Computed values

At the r2SCAN+DMFT at 600 K, paramagnetic, with an assumed rate for phonons level, RuVO4 (#113) (double counting: following, bands: r2scan, kelvin: 600) shows a dc resistivity ρ at T = 600 K (DMFT) of 406 μΩ-cm.

At the r2SCAN+DMFT at 600 K with a fixed double counting, paramagnetic, with an assumed rate for phonons level, TaVMnCo2NiSb3 (#8) (double counting: fixed, bands: r2scan, kelvin: 600) shows a dc resistivity ρ at T = 600 K (DMFT) of 518 μΩ-cm and a thermoelectric power calculated within DMFT at 600 K of -92 uV/K.

According to r2SCAN+DMFT at 600 K, paramagnetic, with an assumed rate for phonons, BaPbMnReO6 (Imm2) (double counting: following, bands: r2scan, kelvin: 600) (remark: with mostly assumed scattering) has a dc resistivity ρ at T = 600 K (DMFT) of 449 μΩ-cm and a thermoelectric power calculated within DMFT at 600 K of -16 uV/K.

According to r2SCAN+DMFT at 600 K with a fixed double counting, paramagnetic, with an assumed rate for phonons, ordered Fe3Ge0.5Si0.5 (#123) has a dc resistivity ρ at T = 600 K (DMFT) of 151 μΩ-cm and a thermoelectric power calculated within DMFT at 600 K of -17 uV/K.

At the r2SCAN+DMFT at 600 K with a fixed double counting, paramagnetic, with an assumed rate for phonons level, CoNiCu2 (P-6m2) (double counting: fixed, bands: r2scan, kelvin: 600) (remark: with mostly assumed scattering) shows a dc resistivity ρ at T = 600 K (DMFT) of 40 μΩ-cm.

At the r2SCAN+DMFT at 600 K with a fixed double counting, paramagnetic, with an assumed rate for phonons level, Mn2Fe2AsS (#63) (double counting: fixed, bands: r2scan, kelvin: 600) shows a dc resistivity ρ at T = 600 K (DMFT) of 247 μΩ-cm and a thermopower S (DMFT, PM phase, 600 K) of -14 uV/K.

At the r2SCAN+DMFT at 600 K with a fixed double counting, paramagnetic, with an assumed rate for phonons level, FeTe (Cmme) (double counting: fixed, bands: r2scan, kelvin: 600) shows a dc resistivity ρ at T = 600 K (DMFT) of 512 μΩ-cm.

According to PBEsol+DMFT at 600 K, paramagnetic, with an assumed rate for phonons, Fe3O2(O2)3 (R-3m) has a dc resistivity ρ at T = 600 K (DMFT) of 703 μΩ-cm and a thermoelectric power calculated within DMFT at 600 K of 2 uV/K.

At the r2SCAN+DMFT at 600 K with a fixed double counting, paramagnetic, with an assumed rate for phonons level, η-carbide W6Fe6C (double counting: fixed, bands: r2scan, kelvin: 600) shows a dc resistivity ρ at T = 600 K (DMFT) of 71 μΩ-cm.

At the r2SCAN+DMFT at 600 K with a fixed double counting, paramagnetic, with an assumed rate for phonons level, Ho3MnNi4Sb4 (#215) (double counting: fixed, bands: r2scan, kelvin: 600) shows a dc resistivity ρ at T = 600 K (DMFT) of 230 μΩ-cm and a thermoelectric power calculated within DMFT at 600 K of 0.0 uV/K.

At the r2SCAN+DMFT at 600 K with a fixed double counting, paramagnetic, with an assumed rate for phonons level, MnFeGe2 (#4) (double counting: fixed, bands: r2scan, kelvin: 600) shows a dc resistivity ρ at T = 600 K (DMFT) of 237 μΩ-cm.

According to r2SCAN+DMFT at 600 K with a fixed double counting, paramagnetic, with an assumed rate for phonons, Co21Ge2B6 (#225) has a dc resistivity ρ at T = 600 K (DMFT) of 80 μΩ-cm.

At the r2SCAN+DMFT at 600 K with a fixed double counting, paramagnetic, with an assumed rate for phonons level, Fe3Al2B2 (#10) (double counting: fixed, bands: r2scan, kelvin: 600) shows a dc resistivity ρ at T = 600 K (DMFT) of 205 μΩ-cm.

At the r2SCAN+DMFT at 600 K with a fixed double counting, paramagnetic, with an assumed rate for phonons level, Mn4Al3Si5 (#3) (double counting: fixed, bands: r2scan, kelvin: 600) (remark: with mostly assumed scattering) shows a dc resistivity ρ at T = 600 K (DMFT) of 372 μΩ-cm and a thermoelectric power calculated within DMFT at 600 K of -92 uV/K.

At the r2SCAN+DMFT at 600 K with a fixed double counting, paramagnetic, with an assumed rate for phonons level, MgFe3Al2Si2N8 (P-4) (double counting: fixed, bands: r2scan, kelvin: 600) shows a dc resistivity ρ at T = 600 K (DMFT) of 1200 μΩ-cm and a thermopower S (DMFT, PM phase, 600 K) of 17 uV/K.

At the r2SCAN+DMFT at 600 K with a fixed double counting, paramagnetic, with an assumed rate for phonons level, Co2Pt (#71) (double counting: fixed, bands: r2scan, kelvin: 600) shows a dc resistivity ρ at T = 600 K (DMFT) of 28 μΩ-cm.